{"compound": "Cs2Ba3Cu2Sb2S10", "space_group": "P-1", "system": "Sn substituting for Sb, 1 in 4", "method": "M05-2X", "total spin moment per cell [μ_B]": 1, "maximum site-projected spin moment [μ_B]": 0.210}
{"compound": "BiZr", "space_group": "P213, No. 198", "system": "neutral point defect Bi_Zr, supercell size: 32 atoms", "method": "r2SCAN+D3(BJ)-ATM+SOC", "electronic DOS in a window of about ±0.4 eV centered on the Fermi energy [states/eV per atom]": 0.491}